Simulation summary

When hcp-Ru STGB (11-22)[1-100] with Nb solute (Γ = 1/0.95 atoms/nm²) is calculated with RPBE (remark: the same calculation in r2SCAN missed its lab check), the E_seg at the most favorable segregation site, relative to a substitutional site in bulk Ru (negative if bound) is -0.32 eV.
We ran harmonic transition-state theory on RPBE//rev-vdW-DF2 on the reaction Ni(tmeda)Cl2* → Ni(tmeda)Cl* + Cl* on Al/Ni-terminated NiAl(110) precovered with 7.3 CH3 per nm² (1.64 nm² cell, tmeda: tetramethylethylenediamine) (remark: any barrier to entering the layer is left out; only an estimate, as no saddle converged; may be too fast, as any rise to the separated fragments isn't counted; may be bound too weakly, as this method favours another spin) and found that its log10(s_r) at 300 °C, with s_r the reactive sticking coefficient without blocking by the layer is -14.8.
We ran a mean-field microkinetic model on rev-vdW-DF2 (worse than guessing on published processes) on a thermal MoI4–N2H4 ALD cycle for Mo2N on the Mo/N-terminated (001) face of β-Mo2N (doses: 10 Pa for 2 s then 100 Pa for 10 s, with 5 s purges) (remark: this model missed its lab check; the model lacks some of a nitride's states, so a lack of growth may be false; growth from the precursor alone may be false; saturation is unsure, as dense layers rebuild the surface; by-products leave only because the model's crowding weakens their binding; unlimited, CVD-like growth from an endless supply of gas, off the film's composition; the amount may depend on the film's assumed reach; the outcome rests on a by-product's vapour pressure, which is very unsure) and found that its net Mo growth per cycle at 400 °C is 37 atoms/nm² and its net N growth per cycle at 400 °C is 37 atoms/nm².
When the reaction Zr(N(CH3)2)3Cp(g) + 2 [AlI3]2(g) + 13/2 H2(g) → ZrAl3(s) + AlHI2(g) + 3 CH3NCH2(g) + 5/2 C2H4(g) + 10 HI(g) is calculated with r²SCAN+rVV10//rev-vdW-DF2 (remark: this method missed its lab check, putting depositions too far uphill), the reaction energy from total electronic energies is 16.62 eV, the reaction Gibbs energy at 200 °C with all gaseous species at partial pressures of 1 bar is 10.61 eV, the reaction Gibbs energy at 300 °C with all gaseous species at partial pressures of 1 bar is 9.47 eV and the reaction Gibbs energy at 400 °C with all gaseous species at partial pressures of 1 bar is 8.36 eV.
We ran binary-encounter-Bethe (BEB) theory on G0W0 levels//ωB97X-D3(BJ) on gaseous Bi(NMe2)2 (name: bis(dimethylamido)bismuth) (remark: not checked against measurements) and found that its Maxwellian electron-impact ionization rate coefficient at T_e = 2 eV is 1.7e-15 m³/s, its Maxwellian electron-impact ionization rate coefficient at T_e = 3 eV is 8.8e-15 m³/s, its Maxwellian electron-impact ionization rate coefficient at T_e = 5 eV is 4.3e-14 m³/s and its Maxwellian electron-impact ionization rate coefficient at T_e = 10 eV is 1.8e-13 m³/s.
We ran r²SCAN on PBEsol geometries on Ti randomly substituted for Ir in Ir (iridium) (Fm-3m) (defect-to-lattice-site ratio 2.9:100) and found that its rough proportion of the projected density of states (PDOS) at the Fermi energy due to iridium is 98 % and its rough proportion of the projected density of states (PDOS) at the Fermi energy due to titanium is 2 %.
We ran r²SCAN+rVV10 on antipolar Pbca-Hf0.5Zr0.5O2 with 6.25% of the host cations replaced by calcium and 3.12% of the oxygen sites left vacant to compensate (coherent with the (001) plane of the polar phase at 0% biaxial strain, in its own most stable orientation, one SQS supercell (Hf15Zr15Ca2O62)) and found that its volume/cation is 33.77 Å³ and its mean biaxial stress (tension positive) is 1.4 GPa.
When an H atom (of a hydroxyl; nearest O at 0.973 and 2.16 Å; its O has Ga at 1.84 Å (which has 4 O), Zn at 2.00 Å (4 O)) at interstitial H (charge +1; as a hydroxyl; nearest metals Ga at 2.5 Å, Zn at 2.6 Å, Ga at 3.2 Å, Zn at 3.3 Å and Ga at 3.3 Å) in amorphous GaZnO_x (Ga/Zn = 2/1) is calculated with LAK on r²SCAN geometries (remark: such values missed their lab check, which had only other elements; a learned potential made the glass; includes a lasting rearrangement of the glass), the ²H quadrupole coupling constant C_Q is 0.272 MHz and the quadrupolar asymmetry is 0.07.
When the reaction Si3H8* → SiH3SiH2SiH2* + H* on Si-terminated MnP-type RhSi(011) (axes b < a < c) precovered with 4.4 CH2CHCH2 per nm² (1.58 nm² cell) is calculated with r²SCAN+rVV10//rev-vdW-DF2 (remark: the same calculation in rev-vdW-DF2 missed its lab check on clean surfaces' barriers; the layer rearranges into a higher form than its reference, and a lower one may exist), the forward barrier E_a,fwd, referenced to the adsorbed reactant is 1.56 eV and the transition-state energy relative to the gas-phase reactant is 1.08 eV.
We ran RPBE//r²SCAN+rVV10 on the reaction O-Zr(NEtMe)3* + N2H4 → O-Zr(NEtMe)2(NHNH2)* + HNEtMe (co-reactant's ligand exchange; following O-H* + Zr(NEtMe)4 → O-Zr(NEtMe)3* + HNEtMe; the grafted Zr is bonded to one O and one OH of the surface) on α-cristobalite SiO2(101) with 4.9 single silanols per nm² (1.63 nm² cell) (remark: not checked against measurements) and found that its reactant E_ad (negative for exothermic adsorption) is -0.30 eV and its net energy change from isolated reactants to isolated products at the most favorable site examined is -0.61 eV.
We ran HSE06 on a Si dangling bond (backed by three O) near the interface of SiO2 on Si(001) (3.1 Å into the amorphous SiO2 from interface 1, total charge 0, reaction: Si-Cl + H2O → Si-OH + HCl) (remark: one path at one site in one model; the reactants have a lower arrangement; not checked against measurements) and found that its energy of the reaction's starting structure, taking the isolated uncharged passivated site plus H2O in vacuum as zero is 0.44 eV.
We ran r²SCAN ΔSCF on r²SCAN+rVV10 geometries on a C atom (in C2H5S; bonded to 2 H, C and S) of reacted EtSH (split into C2H5S (on La) and H (on O)) on bare hexagonal La2O3(0001) (coverage 0.83 per nm²) (remark: not checked against measurements; other products may be lower; a little less sure, as it converged slowly) and found that its C 1s CLS relative to C bonded to 2 H, C and S in gas-phase ethanethiol is -2.04 eV and its final-state (screening) part of the C 1s shift (relative to C bonded to 2 H, C and S in gaseous EtSH) is -1.44 eV.
When the reaction Ru(CH3CH(CH2)CH3)F4* → RuF4* + CH3CH(CH2)CH3* on Al/Ru-terminated RuAl(110) is calculated with r²SCAN+rVV10//rev-vdW-DF2 (remark: the same calculation in rev-vdW-DF2 missed its lab check; the slab's lower magnetic state isn't used), the forward barrier E_a,fwd, referenced to the adsorbed reactant is 1.57 eV.
We ran r²SCAN molecular dynamics on one impact of a neutral 35 eV Ar atom on pristine amorphous Al2O3 surface (θ_i = 0°, aim point 0.1 Å off the centre of the largest gap between the top atoms, impact parameters 0.60 Å to O (1.6 Å below the top) and 1.78 Å to Al (1.7 Å below the top), T = 0 K, depth zero at the host's topmost atom and positive inward) (remark: one trajectory, not a mean; a learned potential made the glass) and found that its total kinetic energy of the slab atoms after 32.8 fs is 12.90 eV, its total kinetic energy of the slab atoms after 45.5 fs is 12.71 eV, its total kinetic energy of the slab atoms after 101.2 fs is 11.20 eV, its total kinetic energy of the slab atoms after 148.7 fs is 11.50 eV, its total kinetic energy of the slab atoms after 202.8 fs is 10.75 eV and its total kinetic energy of the slab atoms after 237.3 fs is 8.86 eV.
When the second transition state in the aqueous cleavage of the Si-C bond of Si(OH)3-C2H5 (a cluster model of a low-k film, as made or after a plasma) by HF2⁻ (3 further explicit waters, etchant at 1 mol/L, associative path; at this point: Si-C breaks and H transfer) is calculated with B3LYP-D4/C-PCM, the Si–C(leaving group) distance is 2.085 angstrom and the magnitude of the imaginary vibrational frequency is 1083 cm^-1.
When the reaction Rh(acac)(cod)* → Rh(CH3C(O)CHC(CH2)O)(cod)* + H* on Rh(111) precovered with 5.7 CO per nm² (1.57 nm² cell, acac: acetylacetonate, cod: 1,5-cyclooctadiene) is calculated with optB88-vdW//rev-vdW-DF2 (remark: the same calculation in rev-vdW-DF2 missed its lab check on clean surfaces' barriers; any barrier to entering the layer is left out), the transition-state energy relative to the gas-phase reactant is -2.53 eV.
We ran LAK on r²SCAN geometries on an O atom (bonded to 1 Ga and 2 Zn; to 2 Ga and 1 Zn without the defect; 1.80 Å from the defect) at an O vacancy with one H 3.8 Å away (charge -1; as H on metal; the missing O was bonded to 2 Ga and 1 Zn; the metals nearest to the vacant site are Zn at 1.7 Å, Ga at 1.8 Å, Zn at 2.1 Å, Zn at 2.4 Å and Zn at 2.8 Å) in amorphous GaZnO_x (Ga/Zn = 1/2) (remark: such values missed their lab check; a learned potential made the glass; metals trap two of the electrons, and in HSE06 such forms are almost never as stable as charge +1; the sign means little, as η is near 1) and found that its ¹⁷O C_Q is 3.57 MHz.
We ran harmonic transition-state theory on optB88-vdW//rev-vdW-DF2 on the reaction Al(CH3)2* + Ti(CH3)Cl3* → Al(CH3)2Cl* + Ti(CH3)Cl2* on the Al-terminated Al3Ti(110) surface (remark: the same calculation in rev-vdW-DF2 missed its lab check on barriers; an adsorbate has partly split; further bonds break past the saddle) and found that its log10 of the reverse reaction rate per site in s⁻¹ at unit coverages and 300 °C is 11.4.
When P on Se's site next to Re on W's site in 2H-WSe2 (P63/mmc) (2H polytype, at the measured lattice, charge 0, Cs symmetry, local vibrational mode: the highest of 3) is calculated with PBEsol, the harmonic wavenumber ν̃ is 374 cm^-1.
When the recoil ejection of HfF2 from the surface of initially bare monoclinic HfO2(-111), then modified (O replaced by 2 F: 0.8 per nm²) (kick along the outward normal to the group HfF2 as a whole with ligands that it shared with its neighbours, which has 5 Hf-O and 3 F-Hf bonds to the surface and whose Hf lies 1.23 Å below the highest atom, 1.31 nm² cell at 0 K) is calculated with r²SCAN molecular dynamics (remark: not checked against measurements; may be off, as the trajectory didn't conserve energy well; a weaker kick sends it skimming sideways, and might free it in the end; the threshold for a recoil of one of its atoms alone could be quite different), the critical recoil energy for the Hf to be ejected as HfF2O is 20.2 eV.
When a normal Si-O bond in the near-interface region of the Si4O5N2/Si(001) stack (1.4 Å into the amorphous Si4O5N2 from interface 1, total charge 0, reaction: among the atoms of Si-O + H2, a step that breaks H-H and forms Si-H and O-H) is calculated with HISS (remark: one path at one site in one model; a more direct path may be much lower; not checked against measurements), the apparent activation energy relative to the separated neutral site and gas-phase H2 is 2.88 eV.
We ran HSE06 ΔSCF on r²SCAN geometries on a Ga atom (neighbours O at 1.81, 1.85, 1.90 and 2.02 Å; nearest metal Ga at 3.15 Å; 1.64 Å from the defect) at an O vacancy (charge +2; the missing O was bonded to 3 Ga; nearest metals Ga at 1.6 Å, Ga at 2.3 Å, Ga at 3.0 Å, Ga at 3.2 Å and Ga at 3.3 Å) in a-InGaZnO (In:Ga:Zn = 1:4:1) (remark: not checked against measurements; a learned potential made the glass; includes a lasting rearrangement of the glass; without the cell's charged background, about 0.2 eV higher per unit of positive charge) and found that its Ga 2p binding energy relative to the average for gallium in the defect-free film is 0.39 eV.
We ran HSE06-D3(BJ)//r²SCAN+rVV10 on the reaction Ga(CH3)2* → GaCH3* + CH3* (decomposition of an adsorbed fragment; the group's CH3 moves to a surface Ga atom that is three or more bonds from its site, and its Ga atom bonds to a surface Sb atom that is two bonds from its site) at two bonded surface atoms (Ga-CH3 and Sb-Ga(CH3)2) on otherwise clean GaSb(110) (1.58 nm² cell) (remark: not checked against measurements) and found that its reaction energy (ΔE_rxn) is 0.65 eV and its reaction energy to the product at the most stable site found is 0.24 eV.
We ran r²SCAN ΔSCF on Cu on Y's site in cubic Y2O3 (Ia-3) (charge -2, on the Y site with 6 O at 2.25 to 2.33 Å, atom: O with 3 Y at 2.13 to 2.22 Å, 2.6 Å from the defect) (remark: such values missed their lab check) and found that its ΔBE(O 1s) vs. defect-free bulk is -1.27 eV, its initial-state contribution to the O 1s core-level shift relative to the perfect crystal is -1.25 eV and its final-state contribution to the O 1s core-level shift relative to the perfect crystal is -0.02 eV.